compound	symmetry	case	functional	remark	¹⁷O isotropic hyperfine coupling constant [MHz]	¹⁷O dipolar hyperfine coupling T (A∥ = a_iso + 2T) [MHz]	¹⁷O NQCC [MHz]	Voronoi spin population of the atom [electrons]
orthorhombic HfO2	Pca2_1, #29	(F_O–C_O) defect complex, charge +2, spin 1/2, on the O site with 3 Hf at a mean 2.10 Å and the O site with 3 Hf at a mean 2.10 Å, about C1 symmetry, nucleus: O with 3 Hf at 2.04 to 2.12 Å, 2.71 Å from the atom with the most spin	DD-PBE0 on HSE06 geometries	the electron may be partly the host's own	-7.20	-3.23	1.85	0.023